DFT (r2SCAN) gives an O atom (bonded to 3 In; 2.70 Å from the defect) at an O vacancy (charge 0; the missing O was bonded to 3 In and 1 Zn; nearest metals In at 1.7 Å, Zn at 1.8 Å, In at 2.2 Å, In at 3.0 Å and In at 3.3 Å) in amorphous In-Zn mixed oxide with a molar In-to-Zn ratio of 2:1 (remark: such values missed their lab check; a learned potential made the glass; it may ionize in a larger cell) a ¹⁷O C_Q of -3.38 MHz and an EFG asymmetry parameter η of 0.47.
scalar-relativistic r²SCAN gives a neutral N atom interacting with a neutral Re atom in vacuum (best candidate found for the electronic ground state) an energy of the next electron configuration found above the lowest at 0.2 Å separation of 0.41 eV, an energy of the next electron configuration found above the lowest at 0.25 Å separation of 0.40 eV, an energy of the next electron configuration found above the lowest at 0.3 Å separation of 0.65 eV, an energy of the next electron configuration found above the lowest at 0.7 Å separation of 0.94 eV, an energy of the next electron configuration found above the lowest at 0.8 Å separation of 0.20 eV and an energy of the next electron configuration found above the lowest at 0.9 Å separation of 0.22 eV.